Crystal; Space group; System; Theory; Remark; Carbon-13 contact hyperfine coupling [MHz]; Anisotropic ¹³C HFC A_aniso (A∥ = A_iso + 2A_aniso) [MHz]; ∫(ρ↑ − ρ↓) dV over the atom's Voronoi cell [electrons]; l = 0 projected spin population in the atom's PAW sphere [electrons]; Np↑ − Np↓ in the atom's PAW sphere [electrons]
4H-SiC; P63mc; interstitial Co, 4H polytype, charge 0, spin 1/2, about Cs symmetry, nucleus: C with 4 Si at 1.81 to 1.95 Å and 1 Co at 1.98 Å, 1.98 Å from the atom with the most spin; HSE06 hybrid DFT; this charge is never the stable one; -6.31; 2.14; -0.001; -0.001; -0.001